Simulation summary

monoclinic Sr₆Y₂Ga₄O₁₅ (C2, monoclinic) by DFT (r2SCAN) → elastic constant (C11) 138 GPa, elastic constant (C12) 47.3 GPa, elastic constant (C13) 79.2 GPa, elastic constant (C22) 150 GPa, elastic constant (C23) 65.0 GPa, elastic constant (C33) 201 GPa
Ti6P2O (C2/m) by DFT (r2SCAN) → elastic constant (C44) 112 GPa, elastic constant (C55) 104 GPa, elastic constant (C66) 113 GPa, elastic constant (C15) -1.1 GPa, elastic constant (C25) 4.2 GPa, elastic constant (C35) -11.2 GPa